Calculated properties

NdY3S6 (space group P21/m) by r²SCAN => CBM effective mass 0.75 m_0
monoclinic Ca₄SbAsI₂ (space group P2/m) by r2SCAN+rVV10 => CBM effective mass 0.47 m_0
Ca2LaFe3O8 (space group Pmc21) by r2SCAN+U => CBM effective mass 14.00 m_0
tetragonal ordered ZnSn₀.₅Si₀.₅P₂ (space group I4̄) by r²SCAN => CBM effective mass 0.49 m_0